The reaction RuO4 → RuO3* + O* on bare copper(100) (A = 1.01 nm² per cell) was studied in r²SCAN+rVV10 (remark: not checked against measurements; the path was followed in a higher electronic state), where its reaction energy (from the separated reactants to the adsorbed products, with the surface annealed) equals -4.26 eV.

The reaction O-H* + Si2H6 → O-SiH2(SiH3)* + H2 on amorphous HfO2 with 6.7 OH per nm² (1.19 nm² cell) was studied in rev-vdW-DF2//r²SCAN+rVV10 (remark: not checked against measurements; one patch of a glass that a learned potential made), where its reaction energy (from the separated reactants to the adsorbed products) equals -0.53 eV, its reaction energy (from the separated reactants to the separated products) equals -0.44 eV and its desorption energy of the gaseous product equals 0.09 eV.